First-principles data

Crystal  Space group  Case  Theory  Remark  Result
4H-SiC  P6₃mc  fluorine substitutional on carbon complexed with a vanadium substitutional on silicon, 4H polytype, charge +3, spin 1/2, on the quasi-cubic site of C and the quasi-cubic site of Si, about C1 symmetry, nucleus: Si with 4 C at 1.86 to 1.90 Å, 3.23 Å from the atom with the most spin  DFT-HSE06  -  Voronoi spin population of the atom 0.004 electrons; s-orbital spin population in the atom's PAW sphere 0.001 electrons; p-orbital spin population in the atom's PAW sphere 0.001 electrons
HfO₂  Pca2₁  lanthanum substitutional on hafnium complexed with an yttrium substitutional on hafnium, charge -1, spin 1/2, about C1 symmetry, nucleus: La with 8 O at 2.29 to 3.08 Å, part of the defect, 2.29 Å from the atom with the most spin  r2SCAN on HSE06 geometries  this charge is never the stable one; the electron may be partly the host's own  Voronoi spin population of the atom 0.036 electrons
diamond cubic Si  Fd-3m  Sn on Si's site next to interstitial Ni, charge +1, spin 1/2, about Cs symmetry, nucleus: Si with 4 Si at 2.36 Å, 5.9 Å from the atom with the most spin, mean of 2 alike  r2SCAN on HSE06 geometries  sensitive to the k-mesh  Voronoi spin population of the atom 0.016 electrons
ordered Hf₀.₅Zr₀.₅O₂  Pc  aluminum substitutional on zirconium complexed with a tantalum substitutional on hafnium, polar orthorhombic phase, Hf and Zr in alternate (001) planes, charge +1, spin 1/2, about C1 symmetry, nucleus: Ta with 7 O at 1.93 to 2.22 Å, part of the defect, 3.25 Å from the atom with the most spin  DFT-HSE06  a lower, rearranged state exists  Voronoi spin population of the atom -0.003 electrons; s-orbital spin population in the atom's PAW sphere -0.001 electrons; d-orbital spin population in the atom's PAW sphere -0.003 electrons